DFT results

| Formula | Symmetry | System | Functional | Result |
|---|---|---|---|---|
| Mg2Zn2SeTe3 | Pm | - | GGA-PBEsol | cell volume per atom 29 Å^3/atom |
| Al3 Co1 Ti2 | P4mm, No. 99 | at 7.5 GPa | GGA-PBEsol | change in cell volume -5.125 % |